Calculated properties

In6TeS5, sheet; LDA (remark: doubtful: it includes the strain energy of another functional's geometry); energy of mixing from InTe and InS as such sheets 7.491 meV/atom
In<sub>6</sub>Te<sub>5</sub>S, 2D sheet; HSEsol (remark: doubtful: it includes the strain energy of another functional's geometry); energy of mixing from InTe and InS as such sheets 8.494 meV/atom